Calculated properties

SnZrS₂Te₂, sheet, strained -0.75% along both in-plane axes by rev-vdW-DF2 (remark: doubtful) -> E_vac − E_F 4.45 eV
trigonal TiAsCl (P3m1), (0001)-plane biaxial strain: -1% by PBE+D3(BJ) (remark: without LO-TO splitting) -> highest phonon wavenumber at q = 0 (without LO–TO splitting) 322 cm-1
orthorhombic Al₄O₄TeSe (Cmmm) by PBE (remark: doubtful: it includes the strain energy of another functional's geometry) -> formation energy from the elements -1.74 eV/atom
tetragonal ordered Hf₀.₂Zr₀.₈N (I4/m), uniaxially strained by -1.5% along [001] by PET-MAD-S 1.6 (machine-learned potential) -> atomic volume 11.9 Å³ per atom